Crystal  System  Method  Remark  Result
Ge dangling bond with two Ge back bonds and one O back bond near the Ge(001)/SiO₂ interface after Cl addition  distance from interface 1 into the Ge: 0.6 Å  DFT-HSE06  one site in one model; the site was built around H, so may be tight; a lower structure may be missing; not checked against measurements  passivation energy relative to Cl₂ molecules (negative if exothermic) with the Fermi level at Ge midgap -1.09 eV; passivation energy with HCl, releasing 1/2 H₂ (negative if exothermic, Fermi level at Ge midgap) -0.11 eV
O vacancy with added Cl near the amorphous SiO₂/amorphous InGaZnO₄ interface  within non-crystalline InGaZnO₄, 3.3 Å from interface no. 1  DFT-HSE06  one site in one model; includes a wider rearrangement of the stack; a lower structure may be missing; not checked against measurements  defect passivation energy, Cl₂ molecule reference, mid-gap Fermi level of amorphous InGaZnO₄ (negative = energy released) 0.64 eV; ΔE_pass for HCl → passivated defect + 1/2 H₂, EF at midgap of a-InGaZnO₄ (negative = exothermic) 1.62 eV